Simulation summary

Task: estimate the r2SCAN result for Hf atom migration along the coincidence-matched Rh(111)/TiN(111) heterointerface with Ti-terminated TiN (16:13 surface unit cells, twist angle 13.9°, in-plane strain in TiN of -0.4% and -0.4%) (remark: this method missed its lab check; an idealized interface).
Answer: energy difference between substitutional Hf and the most stable state of Hf there 0.00 eV